Simulation summary

compound & space group & case & functional & remark & result \\
\hline
Ti4C3Bi & R-3m & - & r2SCAN+SOC & - & V/N 13.1 A^3/atom \\
MgZr$_{3}$Rh$_{4}$ & No. 166 & - & PBEsol & - & computed bandgap energy 0.00 eV \\
ordered Hg$_{0.5}$Zn$_{0.5}$S$_{0.75}$Te$_{0.25}$(11-20) surface & No. 156 & 6.1 Å thick film & LDA & doubtful: it includes the strain energy of another functional's geometry & surface energy γ 0.29 J/m2 \\
Ti$_{2}$VMo$_{2}$(0001) surface & No. 166 & 18.0 Å thick film & r2SCAN+SOC & - & work function φ 3.54 eV \\
Ti$_{4}$Cu$_{2}$O & No. 227 & substitutional Mn impurity at the Ti site (MnTi) (16-fold site), site fraction 1/16 & PBEsol & - & DOS within ~0.4 eV of E$_{F}$ 0.879 states/eV per atom; near-E$_{F}$ spin polarization -0.87 %; net magnetic moment of the simulation cell (spin only) 1.319 μ_B; highest spin moment of any atom 2.933 μ_B \\
Ga6N5Sb & Pm & neutral O interstitial, 24-atom cell & PBEsol & - & DOS within ~0.4 eV of E$_{F}$ 0.096 states/eV per atom \\
ordered Mg$_{0.25}$Hg$_{0.25}$Zn$_{0.5}$Te$_{0.5}$Se$_{0.5}$ & No. 1 & - & PET-MAD-S 1.6+D3(BJ) (machine-learned potential) & - & Voigt–Reuss–Hill shear modulus 20.21 GPa; VRH-averaged elastic modulus E 53.32 GPa; highest Gamma-point phonon wavenumber of the calculated cell 290.6 cm⁻¹; MgHgZn$_{2}$Te$_{4}$–MgHgZn$_{2}$Se$_{4}$ mixing energy (I-4 endmembers as reference) 9.437 meV/atom; VRH Poisson's ratio 0.319; polycrystalline P-wave velocity 3.628 km s⁻¹ \\
Co$_{2}$AgAl$_{3}$ & No. 123 & - & MS-PBEl & doubtful: it includes the strain energy of another functional's geometry & formation enthalpy -0.46 eV atom⁻¹ \\